Calculated properties

formula  space group  system  method  remark  result
HfB2  P6/mmm, no. 191  bound F–vacancy pair, with the vacancy on the B site,, F coordination: 3 Hf + 4 B, vacancy E_f included, F ref.: HF with H2 evolved, B ref.: pure element  r2SCAN+rVV10 on rescaled r2SCAN geometries  not checked against measurements  E_sol (no ZPE) 5.53 eV; energy of dissolution (r2SCAN ZPVE included) 5.51 eV
Ru interstitial in a-TeO2  -  q = 0, ensemble mean over amorphous models, lowest-energy site in each  DD-PBE0 on r2SCAN geometries  not checked against measurements; a learned potential made the glass  formation energy with μ_Ru set to the energy of an isolated Ru atom -4.30 eV
AuAl2  Fm-3m, no. 225  bound Br–vacancy pair, with the vacancy on the Al site,, Br coordination: 4 Au + 6 Al, vacancy E_f included, Br ref.: HBr with H2 evolved, Al ref.: pure element  PBEsol on rescaled r2SCAN geometries  not checked against measurements  E_sol (no ZPE) 2.59 eV; energy of dissolution (r2SCAN ZPVE included) 2.58 eV
NbC  Fm-3m, no. 225  Nb-site Mn  optB86b-vdW on r2SCAN geometries  not checked against measurements  solution energy of Mn relative to bulk Mn and bulk Nb 2.45 eV
Pd2Si  P-62m  Ti on Si's site, the lowest of the inequivalent sites, rich limits set by the pure elements or spontaneous vacancies, ignoring other compounds  optB86b-vdW on r2SCAN geometries  not checked against measurements  solution energy of Ti under Pd-rich conditions, relative to bulk Ti -1.49 eV; solution energy of Ti under Si-rich conditions, relative to bulk Ti 0.53 eV
Al  Fm-3m, no. 225  substitutional K dopant  DFT-r2SCAN  not checked against measurements  solution energy of K relative to bulk K 3.31 eV
Al3Sc  Pm-3m, no. 221  Sc-site K  RPBE on r2SCAN geometries  not checked against measurements  solution energy of K relative to bulk K and bulk Sc 4.04 eV
interstitial Sn impurity in hydrogenated silicon carbonitride dielectric (amorphous SiCN:H, [H] = 21 at.%)  -  q = 0, ensemble mean over amorphous models, lowest-energy site in each  DD-PBE0 on r2SCAN geometries  not checked against measurements; the glass is a bond-switching model; the guest binds to a flaw of the glass in some cells; the glass settled further in some cells  formation energy with μ_Sn set to the energy of an isolated Sn atom -2.04 eV
NiAl  Pm-3m, no. 221  Ni-site Cr  DFT-r2SCAN  not checked against measurements  solution energy of Cr relative to bulk Cr and bulk Ni 1.56 eV
Ti2CN  I41/amd, no. 141  interstitial Sb atom, chemically ordered alloy  optB86b-vdW on r2SCAN geometries  not checked against measurements; it pushes an atom of N off its site  solution energy of Sb relative to bulk Sb 11.66 eV
Rh interstitial in a-Na2Si2O5  -  q = +2 e, Fermi level in mid-gap, arithmetic mean over the global-minimum sites of the cells  HSE06 on r2SCAN geometries  not checked against measurements; a learned potential made the glass  formation energy with μ_Rh set to the energy of an isolated Rh atom -2.70 eV
HfN  Fm-3m, no. 225  Hf-site Pd  optB86b-vdW on r2SCAN geometries  not checked against measurements  solution energy of Pd relative to bulk Pd and bulk Hf 3.93 eV
Al2O3 glass  -  one triplet O2 molecule, site of lowest insertion energy in one supercell, nearest atom of the unperturbed glass 2.36 Å from its center, tightest contact O–Al 2.37 Å  rev-vdW-DF2 on r2SCAN+rVV10 geometries  not checked against measurements; a learned potential made the glass; the search can miss sites where the gas takes an electron or reacts  binding energy of the dissolved species in the host (free gas as zero, negative if bound) 0.57 eV
NbN  P-6m2  Hf on Nb's site  DFT-r2SCAN  not checked against measurements  solution energy of Hf relative to bulk Hf and bulk Nb -0.35 eV
Ag  Fm-3m, no. 225  substitutional Sc dopant  PBEsol on r2SCAN geometries  not checked against measurements  solution energy of Sc relative to bulk Sc -1.01 eV
Pd interstitial in a-Pd80Si20  -  seeded in the largest open-volume sites and relaxed, site-averaged  RPBE on r2SCAN geometries  not checked against measurements; a learned potential made the glass  solution energy referenced to bulk Pd 0.41 eV